Calculated properties

| crystal | space group | case | method | computed band gap [eV] | observed |
|---|---|---|---|---|---|
| 15R-ZnS | R3m | +1.5% uniaxial strain along [0001] | LAK | 3.1 | ZnS (phase not stated): band gap = 3.8 eV (n-type) |
| Zn2Ir2La | I4/mmm | +1.8% shear strain between [100] and [001] | HISS | 0.0 | - |
| Tl2TaTi3C2 | P3m1 | at 6 GPa | DFT (PBEsol) | 0.0 | - |
| AlIrO4 | Cmmm | - | hybrid DFT (HSE06) | 0.0 | - |
| Hf3MgN4 | I4/mmm | - | LAK | 0.0 | - |
| 15R-SiC | R3m | - | OFR2 | 2.0 | band gap = 3.0 eV (15R, indirect) |
| Tl5Ir2 | C2/c | - | OFR2 | 0.0 | - |
| Au2PtLa | C2/c | at 4.5 GPa | AM05 | 0.0 | - |